| Crystal | Space group | Case | Functional | Remark | Result |
|---|---|---|---|---|---|
| amorphous InGaZnO4 generated with a cooling rate of 3 K/ps | - | In atom (neighbours O at 2.03, 2.19, 2.24, 2.26, 2.29 and 2.30 Å; nearest metal Zn at 3.21 Å; 2.68 Å from the defect) at interstitial H (charge +1; as a hydroxyl; nearest metals Ga at 2.5 Å, Ga at 2.6 Å, In at 2.6 Å, In at 2.7 Å and In at 2.7 Å) | LAK ΔSCF on r2SCAN geometries | not checked against measurements; a learned potential made the glass; without the cell's charged background, about 0.2 eV higher per unit of positive charge | core-level In 3d binding-energy shift (relative to its element's mean in the defect-free film) 0.28 eV |
| gas-phase reaction ScCl2(NCO) → ScCl2 + NCO | - | - | CCSD(T)//PBE0-D3(BJ) | not checked against measurements | bond dissociation enthalpy at 298 K 511.6 kJ/mol |
| Al | Fm-3m | W on Al's site at the top of the slip by 1/6[11-2] on (111) | DFT-r2SCAN | not checked against measurements; the reference site may not be converged | segregation energy (on the site nearest the fault plane, negative if bound) 0.118 eV; segregation energy (on the lowest site near the fault, negative if bound) -0.020 eV; change in the fault energy per 1% of sites (estimated for a dilute random solution) 6.5 mJ/m² |
| gaseous MoCl3(NMe2) | - | name: trichloro(dimethylamido)molybdenum | binary-encounter-Bethe (BEB) theory on Hartree-Fock orbitals with an ωB97M-V threshold | not checked against measurements; Hartree-Fock's electronic state may differ from DFT's | peak total electron-impact ionization cross section 20.3 Å²; electron energy at the peak of the ionization cross section 75 eV |